Simulation summary

a La$_{3}$P$_{2}$Te(10$\bar{1}$0) slab [P$\bar{3}$m1, no. 164] (terminated by a half layer of LaTe, with LaP beneath) was studied in r2SCAN+rVV10, where its work function φ equals 2.96 eV.
The (0001) surface of Fe6Ga2B [P-62m] (ending in Fe3B over Fe3Ga2) was studied in r2SCAN, where its work function φ equals 3.66 eV.